First-principles data

* SnPtSe4, aluminum at the tin position (Al_Sn) in a sheet, 25% Al-doped: PBEsol work function 5.71 eV